Computed values

Compound, Space group, System, expt., Theory, Remark, Result
alpha-cristobalite GeO2, P41212, "Pt substituting for Ge, 1 in 8", -, DFT (PBEsol), -, substitution energy 5.99 eV
LaCr2P2, I4/mmm, "(101) surface, 7.1 Å film", -, HSE03, -, net magnetic moment 1.27 μB per atom
CaNiO3, "I4/mcm, tetragonal", "(100) slab, 5.0 Å film", -, HSEsol, -, net magnetic moment 0.00 μB per atom
CaMg4Ag2, P42/mnm, -, -, PET-OMAD-S (machine-learned potential), -, elastic constant C44 26.24 GPa; Poisson's ratio (Hill average) 0.316; longitudinal speed of sound in a polycrystal 4.283 km/s; transverse speed of sound in a polycrystal 2.223 km/s; elastic Debye temperature 262.9 K
BaSrPdAg, "F-43m, cubic", "neutral missing barium atom (VBa), 32-atom cell", -, r2SCAN meta-GGA, -, density of states within about 0.4 eV of the Fermi level 0.456 states/eV per atom
Hf5SnSb2, "C2/c, monoclinic", "indium substitutional on tin (InSn), 1 in 4", -, DFT (PBEsol), -, density of states within about 0.4 eV of the Fermi level 0.694 states/eV per atom
In2GaBi3, "P2/m, monoclinic", -, -, MACE-MPA-0 (machine-learned potential), doubtful, volume 29.3 Å³ per atom
MgZrSb, -, "(001) film, about 7 Å thick (on the ordered crystal's own axes), with Lu for the outermost Mg", -, DFT (PBEsol), -, mean distance to the nearest neighbour 3.060 Å; height between the outermost atoms 4.997 Å; distance from a replaced site to the nearest atom of the rest of the film 3.064 Å
Sr2PtNi3Sb4, "P-4m2, tetragonal", "neutral missing antimony atom (VSb) (site 2 of 3), 30-atom cell, from the pure elements", -, HSE06 hybrid DFT, doubtful: it includes the strain energy of another functional's geometry, formation energy 1.39 eV
Rh8Ni6SnGe, Cmmm, -, -, r2SCAN meta-GGA, -, density of states within about 0.4 eV of the Fermi level 1.046 states/eV per atom; spin polarisation near the Fermi level -32.21 %; largest spin moment on one atom 1.019 μB
D022 WNi3, -, "neutral missing nickel atom (VNi) (site 1 of 2), 36-atom cell", -, r2SCAN meta-GGA, -, mean outward shift of the defect site's first shell of neighbours -0.037 Å; largest shift of a host atom 0.071 Å
SbSeS, Cm, -, -, PET-OMat-S+D3(BJ) (machine-learned potential), -, shear modulus (Hill average) 14.38 GPa; Young's modulus (Hill average) 37.43 GPa; highest zone-centre vibration of the computed cell 358.5 cm⁻¹; energy of mixing from SbSe2 and SbS2 in the C2/m structure 11.08 meV/atom; Poisson's ratio (Hill average) 0.302
V6WSi, "Pm-3, cubic", "neutral missing silicon atom (Va_Si), 32-atom cell, from the pure elements", -, r2SCAN meta-GGA, -, formation energy 5.30 eV
GdNiO3, "Pnma, orthorhombic", "(100) slab, 8.2 Å film", -, HSE06 hybrid DFT, doubtful: it includes the strain energy of another functional's geometry, surface energy 1.19 J/m²
Th2S2SeH2, -, sheet, -, HSE12, -, electron affinity 4.09 eV
ZnAs2, "P43212, tetragonal", -, ZnAs2 (P21/c): formation enthalpy = -0.11 eV/atom (298 K), r2SCAN+D3(BJ)-ATM, -, formation energy -0.20 eV per atom
antiferroelectric NaCN, -, -, -, r2SCAN meta-GGA, -, volume 15.7 Å³ per atom
CaPt2ZnSi, "P4/nmm, tetragonal", "neutral antisite platinum on the silicon sublattice (PtSi), 30-atom cell", -, DFT (PBEsol), -, density of states within about 0.4 eV of the Fermi level 0.425 states/eV per atom
ferroelectric RbH2PO4, Fdd2, "N substituting for O (next to 1 H and 1 P), 1 in 16", -, DFT (PBEsol), doubtful: the cell isn't fully relaxed, net spin moment of the cell 1 μB; largest spin moment on one atom 0.277 μB
Ti6IrCo, "I4/mmm, tetragonal", "(100) slab, 4.3 Å film", -, r2SCAN meta-GGA, -, density of states within about 0.2 eV of the Fermi level 1.011 states/eV per atom; spin polarisation near the Fermi level 0.47 %; largest spin moment on one atom 1.308 μB
ordered In0.75Al0.25Sb, "Cm, monoclinic", "phosphorus substitutional on antimony (PSb) (site 6 of 8), 1 in 16", -, GW (G₀W₀@r2SCAN), -, calculated widest gap near the Fermi level 0.580 eV; calculated gap between filled and empty levels 0.580 eV
cubic Laves phase TiCr2, -, "arsenic substitutional on chromium (AsCr), 1 in 16", -, HSE12s, "doubtful: the average over energy may be far from the value at the Fermi level itself, and can even change the other way", density of states within about 0.4 eV of the Fermi level 0.540 states/eV per atom
YScVAsO8, I-4m2, -, -, LDA+U, -, hole mass (harmonic mean over directions) 3.657 m_e
Hg7Se3Te4, "Cm, monoclinic", "silver substitutional on mercury (AgHg) (site 6 of 7), 1 in 21", -, WC, -, calculated gap between filled and empty levels 0.000 eV